At the r²SCAN level, Sc2Ti3Si4 (Pnma) shows a shear modulus of 85 GPa and a Young's modulus of 209 GPa.

According to PBEsol, LaCdTiNbO7 (Imma) has a shear modulus of 89 GPa and a Young's modulus of 228 GPa.

At the r²SCAN+rVV10 level, NaCr4Tc(CO)20(C2HNF2)3(CN)F2 (P1) shows a shear modulus of 5 GPa and a Young's modulus of 12 GPa.

At the r²SCAN+rVV10 level, CsMo30Sb12P24 (Pmm2) shows a shear modulus of 23 GPa and a Young's modulus of 60 GPa.

According to r²SCAN, Ta2WRe4Al (I4/mmm) has a shear modulus of 142 GPa and a Young's modulus of 368 GPa.

According to r²SCAN, Zr3Te2 (I4/mmm) has a shear modulus of 29 GPa and a Young's modulus of 70 GPa.

At the r²SCAN level, MgAl3SnN5 (I-4) shows a shear modulus of 99 GPa and a Young's modulus of 250 GPa.

According to r²SCAN, Na4Pd7Ga6 (Im-3m) has a shear modulus of 33 GPa and a Young's modulus of 87 GPa.

According to r²SCAN, CaBi2Ta2O9 (Cmc21) has a shear modulus of 67 GPa and a Young's modulus of 159 GPa.

At the r²SCAN level, K2Zn(SO4)2·6H2O Tutton salt shows a shear modulus of 12 GPa and a Young's modulus of 31 GPa.

At the r²SCAN level, Ti4Fe3Hg2 (I4/mmm) shows a shear modulus of 31 GPa and a Young's modulus of 84 GPa.

According to r²SCAN, MgHf4Nb6Sn4C8 (P2/m) has a shear modulus of 78 GPa and a Young's modulus of 197 GPa.

According to r²SCAN, Ni3Zn (Pm-3m) has a shear modulus of 77 GPa and a Young's modulus of 203 GPa.

According to r²SCAN, Sr3Ag5S6 (P31m) has a shear modulus of 20 GPa and a Young's modulus of 53 GPa.

According to r²SCAN, Pt3AgSn4 (Cmce) has a shear modulus of 41 GPa and a Young's modulus of 110 GPa.

At the r²SCAN+rVV10 level, Ba6BiAl(BO3)6 (R-3) shows a shear modulus of 40 GPa and a Young's modulus of 104 GPa.